cleavage of the Ge–Si bond by aqueous HF2⁻ in the Ge(SiH3)2F-SiH3 cluster model of SiGe, 3 extra explicit H2O, [etchant] = 1 M, direct route, no adduct by ωB97M-V/SMD//B3LYP-D4 (remark: this method missed its lab check; the change with temperature is unreliable; ωB97M-V's barriers for Ge and SiGe are far above those from measured etch rates) => Gibbs energy of activation at 80 °C taken as the largest increase from the reactants or any preceding minimum 152.1 kJ/mol, log10 of the Eyring rate constant per bond (s⁻¹) at 80 °C and 1 M etchant -9.6
SiF2I2 adsorbed on Si-terminated Mo5Si3(110) by detailed balance with unit sticking on optB88-vdW//rev-vdW-DF2 (remark: the same calculation in rev-vdW-DF2 missed its lab check on binding energies) => log10 of the rate constant for desorption in s⁻¹ at 200 °C 10.9, log10 of the rate constant for desorption in s⁻¹ at 300 °C 11.8, log10 of the rate constant for desorption in s⁻¹ at 400 °C 12.5